DFT results

With r2SCAN meta-GGA, we obtain for the (310) surface of SrNd3Os4Si12 in Imm2 a surface energy of 1.51 J/m².